Calculated properties

an optimally tuned hybrid gives AlC2P (I-42d) a calculated bandgap energy of 2.43 eV. r2SCANh gives the lanthanum silver titanium oxide LaAgTi2O6 (Cmmm) a calculated bandgap energy of 3.14 eV. HSE06 predicts that the zinc beryllium telluride ZnBe5Te6 (P3m1) has a calculated bandgap energy of 2.56 eV. r2SCAN+rVV10 predicts that the Co-Zn-Sn compound CoZn2Sn (P42/mnm) has a calculated bandgap energy of 0.00 eV.